Calculated properties

Calculations on Mn2Ir5Rh5 [Pmmm] (+4.5% shear strain between [010] and [100]) with r2SCAN meta-GGA yield a magnetization M of 0.37 Bohr magnetons per atom.
Calculations on Mg2Cd3Se4Te [Imm2] with DFT (PBEsol) yield a cell volume per atom of 28.6 Å³/atom.
With DFT-LDA, we obtain for Fe3CoPdMn [P3m1] (at 10 GPa) an electronic density of states near the Fermi level (within about 0.2 eV) of 1.477 states/eV per atom, a degree of spin polarisation around E_F of -9.37 % and a largest local magnetic moment (spin contribution) of 2.726 Bohr magnetons.
Calculations on ZrTaSTe3 [P3m1] (-1.5% biaxial strain in the (0001) plane) with DFT-LDA yield an electronic density of states near the Fermi level (within about 0.2 eV) of 0.652 states/eV per atom.
With OFR2, we obtain for HfFeBC [P4/nmm] (remark: not the ground state) a magnetization M of 0.31 Bohr magnetons per atom.
With WC, we obtain for Li4ZrS4 [I-42m] a calculated bandgap of 2.75 eV.
With r2SCAN meta-GGA, we obtain for MgNiSn2O6 [R3] (spins alternating (10-10) planes) a cell volume per atom of 11.2 Å³/atom.
Calculations on MgY3Ga2 [P4/mmm] with r2SCAN+rVV10 yield an electronic density of states near the Fermi level (within about 0.2 eV) of 0.534 states/eV per atom.
Calculations on C2H8ClN5O [P-1] (at 2 GPa) with optB88-vdW yield a calculated E_g (direct) of 4.440 eV.
Calculations on U2W [I4/mmm] with DFT (PBEsol) yield an electronic density of states near the Fermi level (within about 0.2 eV) of 2.238 states/eV per atom, a ⟨v_F⟩ of 2.281 10⁵ m/s, an elastic modulus C11 of 263.7 GPa, an elastic modulus C12 of 193.2 GPa, an elastic modulus C13 of 152.7 GPa and an elastic modulus C33 of 322.5 GPa.
Calculations on KGaSiS4 [I-4] with vdW-DF-cx yield a hole conductivity effective mass (directional harmonic mean) of 1.749 m_0.
Calculations on Na2ZnMnCl6 [R3] with HSE06 hybrid DFT yield a largest local magnetic moment (spin contribution) of 4.557 Bohr magnetons.
Calculations on TiMnPtAl [F-43m] with PET-OMat-S (machine-learned potential) yield a cell volume per atom of 13.7 Å³/atom.
Calculations on InSiS3 [P-31m] (+3% uniaxial strain along [1-100]) with HSE06+D3 yield a calculated bandgap of 2.17 eV.
Calculations on CaLa2PbO6 [R-3] with HSE06 hybrid DFT yield a bulk modulus of 90 GPa.
Calculations on Cu2MgCl4 [Aem2] (at 0.5 GPa) with GFN1-xTB (tight binding) yield an average electron effective mass of 0.76 m_0.